Simulation summary

* zinc oxide (ZnO), N_O, charge state -1, C_3v symmetry: DFT (r2SCAN) mean N–Zn distance (defect N to 4 Zn neighbours) 1.909 Å, total magnetic moment (spin contribution) 0 Bohr magnetons